HSE gives Sr3MnSnO7 (space group #107) (remark: not the ground state) a total magnetic moment per atom of 0.25 μB/atom.
LAK predicts that a tellurium dopant on an antimony site (Te(Sb)) in ordered ScAs0.5Sb0.5 (space group #166) (1/7 substitution) (remark: doubtful: it includes the strain energy of another functional's geometry) has a ΔE_sub of -0.83 eV.
HSEsol predicts that a neutral palladium-on-rhodium antisite defect (Pd(Rh)) in RhPdIn2 (space group #123) (periodic cell with 32 atoms) has a N(E) within ~0.4 eV of E_F of 0.354 states/eV per atom.
HSE predicts that a cobalt dopant on a tin site (Co(Sn)) in Cd2SnO4 (space group #55) (1/4 substitution) (remark: doubtful: two programs disagree under PBEsol) has a ΔE_sub of 2.94 eV.
HSE gives a neutral gallium-on-carbon antisite defect (Ga(C)) in Hf2GaC (space group #160) (pure-element reservoirs, 28-atom supercell) (remark: doubtful: it includes the strain energy of another functional's geometry) a defect formation energy of 4.89 eV.
GGA-PBEsol gives InGaAl2BSb5 (space group #8) an E_mix (ref. InGaAl3Sb5 and InGaB3Sb5, both Cm) of 36.25 meV atom⁻¹.
LDA gives RuFeIrSi (space group #216) a N(E) within ~0.4 eV of E_F of 0.846 states/eV per atom, a spin polarization near the Fermi level of -37.29 % and a maximum atom-resolved spin moment of 2.832 μB.
r²SCAN gives the (001) surface of LuVO3 perovskite (10.3-Å-thick slab) a total magnetic moment per atom of 0.40 μB/atom.